{"compound": "[Y(C4H4O6)(H2O)5]⁺(aq)", "system": "dodecahedral, singlet, ligand bound by 1 alcohol OH and 2 carboxyl O, protonated at alcohol O and coordinated alcohol O; ligand, in any protonation state: L-tartrate", "method": "B3LYP-D4/C-PCM with 12 explicit outer waters", "mean bond length from Y to the ligand's carboxyl O [Å]": 2.341, "mean bond length from Y to the ligand's alcohol OH [Å]": 2.458, "mean bond length from Y to water [Å]": 2.404, "number of hydrogen bonds donated to the outer waters": 8, "number of hydrogen bonds accepted from the outer waters": 4}